DFT results

Crystal & Case & Theory & Remark & Rigid-band Fermi energy measured downward from the valence band edge of the dopant-free host at matched hole density [eV] & Rigid-band DOS at E_F of the host at the same p-type carrier concentration [per eV per cm³] \\
\hline
Cd-doped InAs (F-43m, 6.25% of In sites substituted, 1.1×10²¹ cm⁻³) & neutral dopants in a periodic supercell, lattice constants fixed at the undoped r2SCAN+rVV10 values, without SOC & LAK on r²SCAN geometries & not checked against measurements & 0.273 & 6.5e+21 \\